BaCu₃Ga₂ (#12) | r²SCAN | bulk resistivity times mean free path along the axis where the product is largest 34.9 ×10⁻¹⁶ Ω m²